DFT results

Within PET-MAD-S 1.6 (machine-learned potential), Cd2WGeO6 (R3) (remark: without LO-TO splitting) is found to have a top zone-centre optical mode of 754 cm^-1.
Within r2SCAN meta-GGA, monoclinic Na2CO3 (+3% biaxial strain in the (001) plane, other dimensions held) is found to have a CBM effective mass of 0.61 m_e.